the reaction iPr-dad* + O* → CH3CH(CH3)NCHCHNC(CH3)CH3* + OH* on Ni(111) (iPr-dad: 1,4-diisopropyl-1,4-diazabutadiene) was studied in optB88-vdW//rev-vdW-DF2 (remark: not checked against measurements), where its reaction energy E_rxn, non-interacting separate adsorbates equals 0.05 eV.
Within r²SCAN+rVV10//rev-vdW-DF2, Al(N(CH3)2)2(ads) → Al(N(CH3)2)(ads) + N(CH3)2(ads) on NiAl(100), Al termination (remark: this method puts whole depositions too far uphill) is found to have a reaction energy E_rxn, non-interacting separate adsorbates of -0.14 eV.
The reaction AsH2* → AsH* + H* (decomposition of an adsorbed fragment; the group's H moves to a surface Ge atom that is three or more bonds from its site, and its As atom bonds to a surface Ge atom that is two bonds from its site) at the two atoms of one dimer (Ge-AsH2 and Ge-H) on otherwise clean Ge(001)-2×1 (2.56 nm² cell) was studied in RPBE//r²SCAN+rVV10 (remark: not checked against measurements), where its reaction energy to the product at the most stable site found equals -0.11 eV.
the reaction Al(CH3CH(CH2)CH3)2(CH3)* → Al(CH3CH(CH2)CH3)(CH3)* + CH3CH(CH2)CH3* on Al-terminated D023-ZrAl3(110) was studied in optB88-vdW//rev-vdW-DF2 (remark: this method puts whole depositions too far uphill), where its reaction energy E_rxn, non-interacting separate adsorbates equals -0.11 eV.
the reaction Mo((CH3)3CNH)((CH3)3CN)N* → Mo((CH3)3CN)2N* + H* on Mo/N-terminated β-Mo2N(001) was studied in optB88-vdW//rev-vdW-DF2 (remark: this method puts whole depositions too far uphill; the program warned about an electronic state), where its reaction energy E_rxn, non-interacting separate adsorbates equals 0.15 eV.
Within rev-vdW-DF2//r²SCAN+rVV10, the reaction Si-H* + Cu(acac)2 → Si-Cu(acac)* + Hacac (ligand exchange on a hydrogen-ended surface) on H-terminated Si(100)-(2×1) with one H per dimer atom (surface supercell of 1.18 nm²) (remark: not checked against measurements; its electronic state is in doubt) is found to have an energy change from the separated reactants to the separated products, at the energetically preferred site found of 0.05 eV.
Within HSE06-D3(BJ)//r²SCAN+rVV10, the etch step (*Ge)2(*SiCl)GeCl → the surface without it + GeCl2(g) (GeCl2 leaving, with its neighbour's Cl) on Si0.5Ge0.5(100)-(2×1), with one Cl on each dimer atom (site Ge initially bonded to Cl (2.16 Å), Ge (2.44 Å), Ge (2.45 Å) and Si (2.47 Å), 1.22 nm² cell) (remark: r2SCAN+rVV10 missed its lab check on desorption; for the first to leave a perfect terrace; one random arrangement of the alloy) is found to have an E_rxn to the isolated products of 4.97 eV.
Within RPBE//rev-vdW-DF2, the reaction CH3OH* → CH3O* + H* on Rh(111) precovered with 11.9 O per nm² (1.01 nm² cell) (remark: not checked against measurements) is found to have a reaction energy E_rxn, non-interacting separate adsorbates of 1.29 eV.
Within rev-vdW-DF2 on r²SCAN+rVV10 geometries, the reaction Si-O + H2 → Si-H + H-O of one molecule with one Si-O bond in amorphous La2Si2O7 (at one 1.63 Å bond picked for a low transition state, with the attacked Si bonded to 4 O, and the leaving O to 1 Si and 2 La at angles of 99° and 124° to the bond) (remark: the same calculation in r2SCAN+rVV10 missed its lab check on reaction energies; a learned potential made the glass; other bonds change too; the search is unsure in glasses with a metal; includes a lasting rearrangement of the glass) is found to have a reaction energy ΔE referenced to the isolated molecule and the bare glass, negative if favorable of 0.55 eV.
The reaction Si-CH3 + H2S → Si-SH + CH4 of one molecule with one Si-CH3 bond in Si22C22O33H66 model of organosilicate glass (SiCOH) with a methyl-to-silicon ratio of 1 (at one typical 1.84 Å bond, attacked Si bonded to O at 1.63, 1.63, 1.63 Å and C at 1.84 Å, leaving C bonded to 3 H and 1 Si at 111°, 111° and 111° to the bond) was studied in r²SCAN on r²SCAN+rVV10 geometries (remark: the same calculation in r2SCAN+rVV10 missed its lab check on reaction energies; the glass is a bond-switching model), where its net reaction energy (zero at infinitely separated molecule and glass, byproduct evolved as free gas, exothermic negative) equals -0.63 eV.
the splitting of surface-bound SiCH3 into surface-bound CH3 and one silicon adatom on the cobalt/silicon-terminated (110) face of CoSi2 was studied in optB88-vdW//rev-vdW-DF2 (remark: not checked against measurements), where its reaction energy E_rxn, non-interacting separate adsorbates equals 0.50 eV.
RuF5* → RuF4* + F* on the Al-terminated RuAl(100) surface with 5.6 CH3/nm² preadsorbed (A = 1.07 nm²) was studied in r²SCAN+rVV10//rev-vdW-DF2 (remark: this method puts whole depositions too far uphill; the layer rearranges into a higher form than its reference, and a lower one may exist), where its reaction energy E_rxn, non-interacting separate adsorbates equals -1.65 eV.
the reaction Al(dmap)(CH3)2* → Al(dmap)(CH3)* + CH3* on Al-terminated Ni2Al3(10-11) (dmap: 1-dimethylamino-2-propoxide) was studied in rev-vdW-DF2 (remark: this method puts whole depositions too far uphill), where its reaction energy E_rxn, non-interacting separate adsorbates equals -0.75 eV.
The etch step *Zr + *OH + HF(g) + NH3(g) → *Zr-F + H2O(g) + NH3(g) (HF turning OH into H2O, with NH3 as the proton's relay) on m-ZrO2(001) with a bridging OH density of 7.5 nm⁻² (in-plane cell area of 1.07 nm²) was studied in rev-vdW-DF2//r²SCAN+rVV10 (remark: not checked against measurements; the product is barely a minimum), where its adsorbed product complex energy with respect to the isolated reactants equals -1.47 eV.
Within r²SCAN on r²SCAN+rVV10 geometries, the reaction Hf-O + CH3OH → Hf-OCH3 + H-O of one molecule with one Hf-O bond in a-HfSiO4 (single typical site: bond length 2.02 Å, Hf under attack with 6 O neighbors, departing O with 3 Hf neighbors and angles to the bond of 113° and 147°) (remark: the same calculation in r2SCAN+rVV10 missed its lab check on reaction energies; a learned potential made the glass; other bonds change too; the search is unsure in glasses with a metal; the attacked bond doesn't fully break) is found to have a reaction energy ΔE referenced to the isolated molecule and the bare glass, negative if favorable of 0.94 eV.
the dissociation of adsorbed CFO into adsorbed CF and O on Pt(111) was studied in optB88-vdW//rev-vdW-DF2 (remark: not checked against measurements), where its reaction energy E_rxn, non-interacting separate adsorbates equals 0.56 eV.
Within RPBE//rev-vdW-DF2, the reaction Cu(cyclo[CH2CH2CHCHCH2CHCHCH])* → Cu* + cyclo[CH2CH2CHCHCH2CHCHCH]* on Al/Cu-terminated η2-CuAl(001) (axes b < c < a) (remark: this method puts whole depositions too far uphill) is found to have a reaction energy E_rxn, non-interacting separate adsorbates of 0.15 eV.
Within optB88-vdW//rev-vdW-DF2, HCOOH* → CHOH* + O* on Ir(111) already carrying 2.9 × 10¹⁴ PF3/cm² (A = 1.03 nm²) (remark: not checked against measurements) is found to have a reaction energy E_rxn, non-interacting separate adsorbates of 0.25 eV.
Within HSE06-D3(BJ)//r²SCAN+rVV10, the reaction GaCl2* + H* → GaCl* + HCl(g) (elimination from an adsorbed fragment; the group's Cl leaves with the other site's H) at two bonded surface atoms (Al-H and N-GaCl2) on otherwise uncovered AlN(10-10) (simulation cell of area 1.23 nm²) (remark: not checked against measurements; the surface rearranged as it relaxed) is found to have a ΔE_rxn (to separated products) of 1.19 eV.
Within rev-vdW-DF2, HCOOH* → CHOH* + O* on Ru(10-15) precovered with 1.2 dmpd nm⁻² (1.69 nm² cell, dmpd: 2,4-dimethylpentadienyl) (remark: not checked against measurements) is found to have a reaction energy E_rxn, non-interacting separate adsorbates of -0.73 eV.
the reaction CHC* → C2* + H* on Al/Cu-terminated θ-CuAl2(101) was studied in RPBE//rev-vdW-DF2 (remark: not checked against measurements; the surface itself rearranges), where its reaction energy E_rxn, non-interacting separate adsorbates equals 0.60 eV.
the reaction Si2H6* → 2 SiH3* on Mo(110) precovered with 1.7 (CH3)3CN per nm² (1.75 nm² cell) was studied in r²SCAN+rVV10//rev-vdW-DF2 (remark: not checked against measurements; an adsorbed state may be short-lived; only a state on top of the layer, and a chemisorbed one may have been missed; it may split as it lands), where its reaction energy E_rxn, non-interacting separate adsorbates equals -4.70 eV.
the reaction Ti(CH3)Cp2* → TiCp2* + CH3* on N/Ti-terminated TiN(100) was studied in RPBE//rev-vdW-DF2 (remark: this method puts whole depositions too far uphill), where its reaction energy E_rxn, non-interacting separate adsorbates equals 0.32 eV.
Within optB88-vdW//rev-vdW-DF2, the reaction HCO* → CH* + O* on Al/Co-terminated CoAl(110) precovered with 3.3 Al(CH3) per nm² (0.91 nm² cell) (remark: not checked against measurements; the program warned about an electronic state) is found to have a reaction energy E_rxn, non-interacting separate adsorbates of -0.83 eV.